r2SCAN run on rhombohedral Y3Co7Zn2 (space group R-3m, #166) finished: V_zz at the Zn nucleus = -7.84 ×10²¹ V/m², Zn quadrupolar asymmetry parameter η_Q = 0.00, unsigned quadrupole coupling constant (QCC) of Zn = 23.1 MHz, frequency of the uppermost Zn NQR line = 6.94 MHz
r2SCAN run on hexagonal Ti4AuSiN2 (space group P-6m2, #187) finished: mean imaginary part of the interband dielectric function from 800 to 2500 nm = 49
r2SCAN run on trigonal Ti9C2O4 (space group P-3c1, #165) finished: mean Ti Bader volume = 11.5 Å3, mean C Bader volume = 13.4 Å3, mean O Bader volume = 9.9 Å3
r2SCAN run on La3Ni2RhSn3 (space group P-62m) finished: real part of the dielectric function at 633 nm = 8.1, imaginary part of the dielectric function at 633 nm = 26
r2SCAN run on Y3CoAg (space group P-1) finished: bulk elastic modulus = 54 GPa
r2SCAN+U run on rhombohedral SrCrCmZrO6 (space group R3m, #160) finished: atomic volume = 12.9 Å3/atom
r2SCAN run on orthorhombic W3Mo (space group Cmcm, #63) finished: elastic stiffness C44 = 173 GPa, elastic stiffness C55 = 139 GPa, elastic stiffness C66 = 140 GPa
r2SCAN run on tetragonal Sc5NS4 (space group I4/m, #87) finished: L* = 65, a* coordinate in CIELAB color space = 8, b* (CIELAB color) = 39, colour coordinate C* (CIELAB) = 40